DFT results

DD-PBE0 on HSE06 geometries predicts that the nitrogen–magnesium complex (NO–MgAl) in α-alumina (space group R3̄c) (net charge 0, spin quantum number 1, approx. C1 local symmetry) (remark: such values missed their lab check; not corrected for spin contamination) has an electron spin dipole-dipole part of the fine-structure parameter D of 44389 MHz and a spin-spin ZFS parameter abs(E_SS) of 389 MHz.
r2SCAN on HSE06 geometries predicts that the nitrogen–calcium complex (NO–CaY) in C-type yttrium oxide (charge state +2, S = 1, Y site with 6 O neighbors at 2.28 Å on average, approximate C1 symmetry) (remark: such values missed their lab check; not corrected for spin contamination) has an electron spin dipole-dipole part of the fine-structure parameter D of 37698 MHz and a spin-spin ZFS parameter abs(E_SS) of 261 MHz.
r2SCAN on HSE06 geometries predicts that N on O's site next to Na on Mg's site in MgO (space group Fm-3m) (charge 0, spin 1, about C2v symmetry) (remark: such values missed their lab check; not corrected for spin contamination) has an electron spin dipole-dipole part of the fine-structure parameter D of 37984 MHz and a spin-spin ZFS parameter abs(E_SS) of 177 MHz.
hybrid DFT (HSE06) predicts that Mg on In's site next to N on O's site in bixbyite In2O3 (space group Ia-3) (charge +2, spin 1, on the In site with 6 O at a mean 2.19 Å, about C1 symmetry) (remark: such values missed their lab check; not corrected for spin contamination) has an electron spin dipole-dipole part of the fine-structure parameter D of 35635 MHz and a spin-spin ZFS parameter abs(E_SS) of 231 MHz.
DD-PBE0 on HSE06 geometries predicts that the fluorine–magnesium complex (Fᵢ–Mg_Si) in 4H-silicon carbide (4H phase, +1 charge state, spin-1 state, on the Si k site, near-Cs symmetry) (remark: such values missed their lab check; not corrected for spin contamination; D's sign means little) has an electron spin dipole-dipole part of the fine-structure parameter D of 1394 MHz and a spin-spin ZFS parameter abs(E_SS) of 457 MHz.